First-principles data

* monoclinic HfO2 (space group P21/c), interstitial B, net spin 1 μB at charge 0 and 0 μB at charge -1: HISS (remark: one charge is never the lowest (negative U); the host also self-traps holes; such values missed their lab check) photon energy of vertical emission on hole capture at charge -1, if radiative 3.81 eV
* alpha-quartz SiO2 (space group #154), oxygen vacancy defect (Vac(O)), spin state with total moment 1 μB for defect charge +1 and 0 μB for defect charge 0, metastable form of the defect at charge +1: DD-r2SCAN (remark: one charge is never the lowest (negative U); such values missed their lab check) vertical optical emission energy, conduction band to defect, charge +1 before capture 4.82 eV, vertical defect-to-conduction-band transition energy, initial charge 0 9.33 eV, photon energy of vertical emission on hole capture at charge 0, if radiative 1.25 eV, vertical photoionization energy for hole emission from charge state +1 5.76 eV
* wurtzite GaN (space group P63mc), interstitial Ti, net spin 0 μB at charge +4 and 1 μB at charge +3: HSE06 hybrid DFT (remark: an unsure charge correction; such energies were too low in their lab check) vertical optical emission energy, conduction band to defect, charge +4 before capture 1.76 eV, vertical defect-to-conduction-band transition energy, initial charge +3 3.19 eV, vertical photoionization energy for hole emission from charge state +4 1.45 eV
* diamond cubic Si (space group #227), interstitial niobium atom (Nb(i)), net magnetization 2 μB (q = +1), 1 μB (q = 0): HISS (remark: such values missed their lab check) vertical optical emission energy, conduction band to defect, charge +1 before capture 0.48 eV, vertical defect-to-conduction-band transition energy, initial charge 0 0.66 eV, photon energy of vertical emission on hole capture at charge 0, if radiative 0.76 eV, vertical photoionization energy for hole emission from charge state +1 0.94 eV
* alpha-Al2O3 (space group R-3c), Se on O's site, net spin 0 μB at charge +4 and 1 μB at charge +3: HSE06 hybrid DFT (remark: it has rearranged away from the named sites; one charge is never the lowest (negative U); an unsure charge correction; such energies were too low in their lab check) vertical optical emission energy, conduction band to defect, charge +4 before capture 2.85 eV, vertical defect-to-conduction-band transition energy, initial charge +3 6.98 eV, photon energy of vertical emission on hole capture at charge +3, if radiative 1.14 eV, vertical photoionization energy for hole emission from charge state +4 5.27 eV
* beta-Si3N4 (space group #176), silicon–nitrogen divacancy (Vac(Si)–Vac(N)), N site type: 3 × Si at mean 1.74 Å, spin polarization 1 μB at q = 0 and 0 μB at q = -1, metastable minimum used for q = 0: HSE06 hybrid DFT (remark: such energies were too low in their lab check) vertical optical emission energy, conduction band to defect, charge 0 before capture 3.67 eV, vertical defect-to-conduction-band transition energy, initial charge -1 5.36 eV, photon energy of vertical emission on hole capture at charge -1, if radiative 0.41 eV, vertical photoionization energy for hole emission from charge state 0 2.10 eV
* 4H-SiC, osmium on the silicon site (Os(Si)), quasi-cubic (k) Si site, total magnetic moment 1 μB for q = +1 and 0 μB for q = 0, metastable configuration for q = 0: HISS (remark: such values missed their lab check) vertical optical emission energy, conduction band to defect, charge +1 before capture 2.08 eV, vertical defect-to-conduction-band transition energy, initial charge 0 2.62 eV, photon energy of vertical emission on hole capture at charge 0, if radiative 1.06 eV, vertical photoionization energy for hole emission from charge state +1 1.60 eV
* β-Ga2O3 (space group #12), tellurium on the oxygen site (Te(O)), on O bonded to 3 Ga at 1.91 Å on average, magnetization 0 μB per cell at charge +2 and 1 μB per cell at charge +1: DD-r2SCAN (remark: a lower electronic state was found; one charge is never the lowest (negative U); the host also self-traps holes; such values missed their lab check) photon energy of vertical emission on hole capture at charge +1, if radiative 0.94 eV, vertical photoionization energy for hole emission from charge state +2 4.91 eV
* wurtzite AlN (space group #186), vacancy–yttrium complex (Vac(Al)–Y(Al)), spin state with total moment 1 μB for defect charge -2 and 0 μB for defect charge -3, metastable form of the defect at charge -3: DD-r2SCAN (remark: such values missed their lab check) vertical optical emission energy, conduction band to defect, charge -2 before capture 2.19 eV, vertical defect-to-conduction-band transition energy, initial charge -3 4.46 eV, photon energy of vertical emission on hole capture at charge -3, if radiative 2.19 eV, vertical photoionization energy for hole emission from charge state -2 4.46 eV
* m-ZrO2, chromium on the zirconium site (Cr(Zr)), net magnetization 2 μB (q = 0), 3 μB (q = -1): r2SCAN meta-GGA (remark: such energies were too low in their lab check) vertical optical emission energy, conduction band to defect, charge 0 before capture 1.83 eV, vertical defect-to-conduction-band transition energy, initial charge -1 3.86 eV
* zinc blende GaAs, antisite arsenic on the gallium sublattice (As(Ga)), net magnetization 1 μB (q = +1), 0 μB (q = 0): HISS (remark: this level is far from its measurements; such values missed their lab check) vertical optical emission energy, conduction band to defect, charge +1 before capture 0.53 eV, vertical defect-to-conduction-band transition energy, initial charge 0 0.79 eV, photon energy of vertical emission on hole capture at charge 0, if radiative 0.92 eV, vertical photoionization energy for hole emission from charge state +1 1.18 eV
* diamond-cubic Ge, substitutional iridium (Ir(Ge)), net magnetization 0 μB (q = +1), 1 μB (q = 0): HSE06 hybrid DFT (remark: such energies were too low in their lab check) vertical optical emission energy, conduction band to defect, charge +1 before capture 0.42 eV, vertical defect-to-conduction-band transition energy, initial charge 0 0.58 eV, photon energy of vertical emission on hole capture at charge 0, if radiative 0.21 eV, vertical photoionization energy for hole emission from charge state +1 0.37 eV
* bixbyite In2O3 (space group Ia-3), interstitial O, net spin 1 μB at charge -1 and 0 μB at charge -2: DD-r2SCAN (remark: one charge is never the lowest (negative U); the host also self-traps holes; such values missed their lab check) photon energy of vertical emission on hole capture at charge -2, if radiative 1.36 eV
* zinc-blende SiGe (space group F-43m), Ni on Si's site, an ordered alloy, net spin 1 μB at charge +1 and 2 μB at charge 0: r2SCAN meta-GGA (remark: the same atoms are lower as another defect; the spin is unsure; such energies were too low in their lab check) vertical optical emission energy, conduction band to defect, charge +1 before capture 0.69 eV, vertical defect-to-conduction-band transition energy, initial charge 0 0.75 eV, vertical photoionization energy for hole emission from charge state +1 0.08 eV
* sinoite (Si2N2O), tin on the silicon site (Sn(Si)), net magnetization 0 μB (q = 0), 1 μB (q = -1): DD-r2SCAN (remark: one charge is never the lowest (negative U); such values missed their lab check) vertical optical emission energy, conduction band to defect, charge 0 before capture 0.27 eV, vertical defect-to-conduction-band transition energy, initial charge -1 3.95 eV, photon energy of vertical emission on hole capture at charge -1, if radiative 4.09 eV, vertical photoionization energy for hole emission from charge state 0 7.78 eV